Simulation summary

When MoOF$_4$* + B* → MoOF$_3$* + BF* on Mo(110) is calculated with optB88-vdW//rev-vdW-DF2 (remark: the same calculation in rev-vdW-DF2 missed its lab check), the activation barrier from the separately adsorbed reactants is 0.66 eV.
When interstitial Cl in NiAl (Pm-3m) (most stable site, Cl next to 2 Ni and 2 Al, Cl taken from HCl with release of H2) is calculated with PBEsol on rescaled r2SCAN geometries (remark: not checked against measurements; the small cell strains the interstitial, raising its energy), the solution energy (without zero-point energy) is 6.10 eV and the solution energy (with zero-point energy from r2SCAN) is 6.12 eV.
When the reaction Rh(acac)(cod)* → Rh(cyclo[CH2CH2CHCHCH2CHCHCH])(acac)* + H* on Rh(111) precovered with 2.5 CH3 per nm² (1.57 nm² cell, acac: acetylacetonate, cod: 1,5-cyclooctadiene) is calculated with RPBE//rev-vdW-DF2 (remark: the layer rearranges into a higher form than its reference, and a lower one may exist; the search may have missed a lower arrangement of the layer; the reactant is unbound in this method, so this means little), the activation barrier from the adsorbed reactant is 1.29 eV.
When the etch step (*Ge)2(*GeF)GeF + HF(g) → (*Ge)(*GeF)GeF2 + *GeH (HF breaking the Ge-Ge back bond) on Ge(100)-(2×1), with one F on each dimer atom (1.28 nm² cell) is calculated with HSE06-D3(BJ)//r2SCAN+rVV10 with a ωB97M-V cluster correction (remark: r2SCAN+rVV10 missed its lab check on barriers), the activation barrier (from the adsorbed state) is 1.89 eV, the transition-state energy (relative to the separated reactants) is 1.39 eV and the reverse barrier is 1.16 eV.
We ran ωB97M-V//ωB97X-D3(BJ) on H⁺ elimination from BH$_2$I⁺ in vacuum to yield BHI (remark: not checked against measurements) and found that its dissociation energy at 0 K is 8.16 eV.
When a single gas-phase pair of neutral C and Ar atoms (b = 0 trajectory on the lowest electronic state found, as a function of relative translational energy) is calculated with scalar-relativistic Hartree-Fock (remark: not checked against measurements), the distance of closest approach (at 1 eV) is 2.008 Å, the distance of closest approach (at 3 eV) is 1.605 Å, the distance of closest approach (at 10 eV) is 1.238 Å, the distance of closest approach (at 30 eV) is 0.990 Å, the distance of closest approach (at 100 eV) is 0.747 Å and the distance of closest approach (at 300 eV) is 0.513 Å.
When the gas-phase dissociative ionization e⁻ + ZnEt(OSiMe3) → Zn(OSiMe3) + C2H5⁺ + 2 e⁻ is calculated with PBE0-D3(BJ)//ωB97X-D3(BJ) (remark: not checked against measurements), the thermochemical threshold energy at 0 K is 11.05 eV.
We ran optB88-vdW//rev-vdW-DF2 on the reaction Mo(N(CH3)2)4* → Mo(N(CH3)2)3* + N(CH3)2* on Si-terminated tetragonal MoSi2(112) precovered with 15.7 Si per nm² (surface cell area 1.65 nm²) (remark: the same calculation in rev-vdW-DF2 missed its lab check on clean surfaces' barriers; the surface itself rearranges; an adsorbed state may be short-lived; the layer rearranges into a lower form than its reference; the barrier may be too high, as the path starts above the reactants' lowest state; the search may have missed a lower arrangement of the layer; the layer is metastable) and found that its reverse activation barrier from the separately adsorbed products is 2.68 eV.
We ran LAK on r2SCAN geometries on a Ga atom (neighbours O at 1.83, 1.88 and 1.95 Å; nearest metal Zn at 3.04 Å; 1.77 Å from the defect) with the most spin in its sphere at an O vacancy (charge +1; the missing O was bonded to 3 Ga; nearest metals Ga at 1.8 Å, Ga at 2.4 Å, Ga at 2.8 Å, Ga at 2.9 Å and Ga at 3.1 Å) in amorphous In-Ga-Zn oxide (In:Ga:Zn = 1:4:1) (remark: a learned potential made the glass; this form is never the stable one in HSE06) and found that its net s spin on the atom (in its PAW sphere) is 0.161 electrons, its net p spin on the atom (in its PAW sphere) is 0.129 electrons and its net d spin on the atom (in its PAW sphere) is -0.002 electrons.
We ran r2SCAN meta-GGA on an O atom (bonded to 3 In; 2.66 Å from the defect) at interstitial H (charge -1; as H on metal; nearest metals Ga at 1.5 Å, Ga at 2.8 Å, Ga at 3.1 Å, Ga at 3.3 Å and In at 3.4 Å) in amorphous ternary oxide containing indium and gallium in a mole ratio of 1 to 5 (remark: such values missed their lab check; a learned potential made the glass; usually not the lowest form at this charge) and found that its quadrupole coupling C_Q of ¹⁷O is 6.41 MHz and its field-gradient asymmetry η is 0.44.
When the second transition state in the aqueous cleavage of the B-N bond of B(OH)2-NHB(NH2)2 (a cluster model of boron nitride) by H3PO4 (3 further explicit waters, etchant at 1 mol/L, associative path; at this point: H transfer) is calculated with ωB97M-V/SMD//B3LYP-D4, the B-N Wiberg bond order (bond to the leaving group) is 0.68, the intrinsic atomic orbital charge on the central B is 0.85 e and the intrinsic atomic orbital charge on the leaving N is -0.84 e.
When the gas-phase dissociative ionization e⁻ + EtCOOH → CH3CH2CO + OH⁺ + 2 e⁻ (parent molecule: propionic acid) is calculated with PBE0-D3(BJ)//ωB97X-D3(BJ), the thermochemical threshold energy at 0 K is 17.57 eV.
We ran transition-state theory on rev-vdW-DF2//r2SCAN+rVV10 on bis(ethylcyclopentadienyl)ruthenium adsorbed on a full inhibitor layer of CF3COOH (bound by CF3COOH → C2O2F3* + ½ H2; 6.1 per nm²), less one molecule per cell, on bare Cu(111) (1.48 nm² cell, gas at 10 Pa) (remark: not checked against measurements; the adsorbed precursor is ionized, so this holds only at about one per cell; with estimated vibrations) and found that its log10 of the equilibrium fractional coverage by the intact molecule, ignoring reactions (250 °C) is -6.2.
When amorphous SiO$_2$ bearing 4.1 Si-CH$_3$ per nm², with adsorbed H$_2$S (molecular adsorbate, areal density 0.69 nm⁻²) is calculated with r2SCAN+rVV10 (remark: not checked against measurements; one small patch, and a learned potential made the glass), the adsorption energy (negative if bound) is -0.36 eV.
We ran harmonic transition-state theory on optB88-vdW//rev-vdW-DF2 on the formation of C* and OH* from CH* and O* on the Ir(111) facet (remark: the same calculation in rev-vdW-DF2 missed its lab check on barriers) and found that its log10 of the forward rate constant in s⁻¹ (200 °C, per site at unit coverages) is -6.7, its log10 of the forward rate constant in s⁻¹ (300 °C, per site at unit coverages) is -3.2, its log10 of the forward rate constant in s⁻¹ (400 °C, per site at unit coverages) is -0.7 and its log10 of the backward rate constant in s⁻¹ (300 °C, per site at unit coverages) is 3.3.
We ran ωB97M-V//ωB97X-D3(BJ) on gaseous W(iPr)F4 (name: tetrafluoro(isopropyl)tungsten) (remark: not checked against measurements) and found that its adiabatic ionization energy is 8.11 eV.
We ran r2SCAN-D4//ωB97X-D3(BJ) on the gas-phase dissociative ionization e⁻ + NbCl5(OH2) → NbCl4(OH2)⁺ + Cl + 2 e⁻ (remark: not checked against measurements) and found that its thermochemical threshold energy at 0 K is 10.38 eV.
When the gas-phase reaction [SbBr3]2 → 2 SbBr3 is calculated with ωB97M(2)//PBE0-D3(BJ) (remark: not checked against measurements; the dimer is a loose pair), the dissociation enthalpy at 298 K is 28.0 kJ/mol.
When the reaction Al-O + H2 → Al-H + H-O of one molecule with one Al-O bond in non-crystalline Al$_2$O$_3$ (in the activated complex formed at one typical 1.83 Å bond, where the attacked Al has 5 O ligands and the departing O binds 3 Al at 98° and 107° to that bond) is calculated with r2SCAN+rVV10 (remark: a learned potential made the glass), the imaginary wavenumber with the rest of the glass held still is 509 cm-1, the distance from the attacked Al to the leaving O is 2.84 Å, the distance from the attacked Al to the molecule's attacking H is 1.79 Å, the distance from the molecule's attacking H to the transferred H is 2.73 Å and the distance from the leaving O to the transferred H is 0.97 Å.
When an isolated pair of neutral K and Ba atoms (lowest electronic state found, spin-unrestricted) is calculated with scalar-relativistic LDA (remark: unlike r2SCAN's), the net number of unpaired spins (0.3 Å apart) is 3 and the net number of unpaired spins (1.4 Å apart) is 1.
We ran RPBE on Ru-Al divacancy in RuAl (Pm-3m) (remark: the same calculation in r2SCAN missed its lab check on diffusion in compounds; its lowest form is 2 × Ru vacancy plus Ru on Al's site; uses lower magnetic states in which it wasn't relaxed) and found that its effective formation energy (stoichiometric crystal at 300 °C) is 3.48 eV.
We ran B2GP-PLYP-D3(BJ)//ωB97X-D3(BJ) on the gas-phase dissociative ionization e⁻ + tBuSH → tBu⁺ + SH + 2 e⁻ (parent molecule: tert-butanethiol) (remark: not checked against measurements) and found that its thermochemical threshold energy at 0 K is 9.67 eV.
When LuB$_2$C (Pbam, orthorhombic) (r²SCAN geometry, c < a < b setting) is calculated with r2SCAN + spin-orbit coupling + Boltzmann transport with a constant mean free path (remark: the same calculation in r2SCAN missed its lab check; so anisotropic that a polycrystal's value can lie far from the mean), the ordinary weak-field Hall coefficient at 295 K (negative if electron-like) (field along a) is -1.11 ×10⁻¹⁰ m³/C, the ordinary weak-field Hall coefficient at 295 K (negative if electron-like) (field along b) is -0.043 ×10⁻¹⁰ m³/C, the ordinary weak-field Hall coefficient at 295 K (negative if electron-like) (field along c) is 1.19 ×10⁻¹⁰ m³/C and the ordinary weak-field Hall coefficient at 295 K (negative if electron-like) (averaged over directions) is 0.012 ×10⁻¹⁰ m³/C.
We ran transition-state theory on rev-vdW-DF2//r2SCAN+rVV10 on the reaction [O]* + HfCp(NMe2)3 → NMe2* + [O]Hf(C5H5)(NMe2)2 (HfCp(NMe2)3 = (cyclopentadienyl)tris(dimethylamido)hafnium) at a full inhibitor layer of butanoic acid (bound by nPrCOOH → C4H7O* + O* + ½ H2; 4.0 per nm²) on bare tungsten(110) (A = 1.48 nm², P = 10 Pa) (remark: not checked against measurements; from a constrained structure, not a true saddle; the final products' energy is unknown; with estimated vibrations) and found that its log10 of the net rate per site in s⁻¹, ignoring competing reactions (150 °C) is -46.7, its log10 of the net rate per site in s⁻¹, ignoring competing reactions (250 °C) is -39.1 and its log10 of the net rate per site in s⁻¹, ignoring competing reactions (350 °C) is -34.0.
When HF on amorphous HfO$_2$ with 6.7 OH/nm² (molecular adsorbate, areal density 0.84 nm⁻²) is calculated with r2SCAN+rVV10 (remark: partly dissociated, with a bond stretched by over 18%; one small patch, and a learned potential made the glass; at best metastable, as a reacted form is lower in r2SCAN+rVV10), the net Bader charge on the adsorbate is -0.08 e and the vacuum level shift on adsorption is 0.35 eV.
When a surface Si atom (bonded to 4 Ni and Si, and to C of the adsorbate; level with the adsorbate-free surface's top heavy atom) beside intact adsorbed Mo(CO)6 on bare, unpassivated NiSi(010) (space group No. 62, Pnma setting, b shortest) (surface coverage 0.89 nm⁻²) is calculated with RPBE ΔSCF on r2SCAN+rVV10 geometries (remark: its lab check passed, but had no case like this; the thin slab distorts; the surface is metastable, as it has a lower form; at best metastable, as a reacted form is lower; a bond of the surface opens), the core-level Si 2p3/2 binding energy (from the Fermi level, calibrated to one measured line) is 99.33 eV and the core-level Si 2p3/2 binding-energy shift (relative to the substrate's own line) is -0.35 eV.
We ran r2SCAN+rVV10 on Hf(OiPr)4 adsorbed on TiN(111), with a full layer of O in the places of the next N, and H on one O in three (molecular adsorbate, areal density 0.62 nm⁻²) (remark: not checked against measurements; an idealized termination; counts from the monomer, though the vapour can be largely dimers) and found that its adsorption energy (negative if bound) is -2.76 eV.
When Hf$_{0.5}$Zr$_{0.5}$O$_2$ in the polar orthorhombic phase (space group Pca2_1, No. 29) with uncompensated V_O on 1.56% of O sites ((001) film, -2% biaxial strain, Hf$_{16}$Zr$_{16}$O$_{63}$ SQS cell, single domain, axis 1 = long axis, axis 3 ∥ P (fluorite reference)) is calculated with r2SCAN meta-GGA (remark: not checked against measurements), the elastic constant C11 is 446 GPa, the elastic constant C22 is 405 GPa, the elastic constant C33 is 411 GPa, the elastic constant C23 is 147 GPa, the elastic constant C13 is 136 GPa and the elastic constant C12 is 195 GPa.
When the oxygen–vacancy complex (OC–VSi) in 4H-SiC (4H polytype, charge -1, spin 1/2, on the hexagonal site of C and the quasi-cubic site of Si, about C1 symmetry, nucleus: C with 3 Si at 1.78 to 1.80 Å, 3.33 Å from the atom with the most spin) is calculated with PBEsol on HSE06 geometries, the isotropic ¹³C hyperfine coupling a is 12.4 MHz, the axial ¹³C hyperfine coupling b (A∥ = a + 2b) is 4.27 MHz and the net spin on the atom (in its Voronoi cell) is 0.049 electrons.
When the gas-phase dissociative ionization e⁻ + InMeCl2 → InCl2 + CH3⁺ + 2 e⁻ is calculated with PBE0-D3(BJ)//ωB97X-D3(BJ) (remark: not checked against measurements), the thermochemical threshold energy at 0 K is 12.56 eV.
We ran r2SCAN+rVV10//rev-vdW-DF2 on the reaction Rh(CH3)(CO)2* + H* → Rh(CO)2* + CH4* on Al/Rh-terminated RhAl(110) (remark: this method puts whole depositions too far uphill) and found that its reaction energy (each species adsorbed separately) is -0.51 eV.
We ran HSE06 on r2SCAN geometries on an O atom (bonded to 1 In and 3 Zn; 2.92 Å from the defect) at an O vacancy holding one H (charge +1; as H on metal; the missing O was bonded to 2 In and 2 Zn; nearest metals In at 2.1 Å, Zn at 2.2 Å, Zn at 2.6 Å, In at 2.6 Å and Zn at 3.3 Å) in amorphous In-Zn oxide (In:Zn = 2:1) (remark: such values missed their lab check; a learned potential made the glass) and found that its quadrupole coupling C_Q of ¹⁷O is -1.73 MHz.